DFT results

DFT-LDA run on Zr2CS MAX phase, substitutional N impurity at the S site (N(S)), 25% N substitution (remark: doubtful: the average over energy may be far from the value at the Fermi level itself, and can even change the other way) finished: average DOS within approximately ±0.4 eV of the Fermi level = 0.236 states/eV per atom